First-principles data

Calculations on BiAlO₃ in No. 99 with PBE+D3(BJ) yield a structural energy difference relative to the R3c form of 11.49 meV/atom.
With GGA-PBEsol, we obtain for bismuth scandate (BiScO₃) in No. 160 (remark: doubtful: it includes the strain energy of another functional's geometry) a structural energy difference relative to the R3c form of 46.22 meV/atom.
With GGA-PBE, we obtain for lithium tantalate (LiTaO₃) in No. 62 a structural energy difference relative to the R3c form of 108.7 meV/atom.